First-principles data

We ran r2SCAN-D4//ωB97X-D3(BJ) on gaseous Ru(CNMe) (name: (methyl isocyanide)ruthenium) (remark: the singlet is spin-contaminated, so the true gap is probably about twice this) and found that its singlet energy relative to the triplet (without ZPE) is 0.36 eV.

When gaseous Rh(O)H (name: hydridooxorhodium) is calculated with ωB97M-V//ωB97X-D3(BJ) (remark: the singlet is spin-contaminated, so the true gap is probably about twice this), the singlet energy relative to the triplet (without ZPE) is 0.28 eV.

When gaseous TiFCl (name: chlorofluorotitanium) is calculated with B2GP-PLYP-D3(BJ)//ωB97X-D3(BJ) (remark: the singlet is spin-contaminated, so the true gap is probably about twice this), the singlet energy relative to the triplet (without ZPE) is 0.44 eV.

When gaseous B(PH3)⁻ (triplet, anion of: (phosphine)boron) is calculated with B2GP-PLYP-D3(BJ)//ωB97X-D3(BJ) (remark: the singlet is spin-contaminated, so the true gap is probably about twice this), the singlet energy relative to the triplet (without ZPE) is 0.21 eV.